Simulation summary

According to LDA, the Mg3Sc3Y (0001) surface (space group P63/m) (7.8 Å film) (remark: doubtful: it includes the strain energy of another functional's geometry) has a surface formation energy of 1.11 J/m². At the MACE-MPA-0 (machine-learned potential) level, Ge3NiPt2TiZr2 (space group Imm2) shows a cell volume per atom of 18.4 Å³/atom. According to LDA, a thin (100)-oriented layer of Ag5Al3 (about 9 Å thick ({103} on the underlying tetragonal axes), with Cu for the outermost Ag) has a density of states N(E) averaged over approximately E_F ± 0.2 eV of 0.322 states/eV per atom. At the optPBE-vdW level, Ag5IrNi6 (space group Immm) shows a calculated band-gap energy of 0.00 eV.